Calculated properties

Measurements on SnO2 (P42/mnm) at ambient pressure find a band gap of 3.6 eV (bulk). Calculations on tin oxide (SnO$_{2}$) (P6$_{2}$22, no. 180) (P = 6 GPa) with HSEsol yield a calculated bandgap energy of 3.4 eV.

Calculations on HfZrSe4 (P4/nbm) with HSE06@PBE yield a calculated bandgap energy of 1.2 eV.

Calculations on sodium gold copper phosphide (NaAu$_{2}$Cu$_{2}$P$_{4}$) (P$\bar{3}$m1, no. 164) with RPBE yield a calculated bandgap energy of 0.0 eV.

Calculations on HgZnS2 (P3m1) (+2.25% shear strain between [1-100] and [11-20]) with DFT-PBEsol yield a calculated bandgap energy of 0.2 eV.